compound	symmetry	case	functional	result
B1 Co6 Zr2	Fm3̄m, No. 225	nickel dopant on a cobalt site (Ni(Co)), 1 out of 24	r2SCAN	energy of substitution -0.3 eV
Mg1 Nb1 Pd6	P4/mmm, No. 123	-	PBEsol	DOS within ~0.4 eV of E_F 0.543 states/eV per atom